TaNbCr4 (No. 216) | PBEsol | average volume per atom 13.4 A^3/atom